Computed values

formula; case; method; remark; ΔE_seg relative to the lowest-energy bulk site in RuAl (negative values favor segregation) [eV]
interstitial C at the Σ75 (3 -4 0)/(2 -11 10) 52.2° asymmetric grain boundary in CsCl-type RuAl; site 113 of 125, sorted from most to least stable with an ML potential, 0.75 solute atoms nm⁻²; RPBE; not checked against measurements; 1.07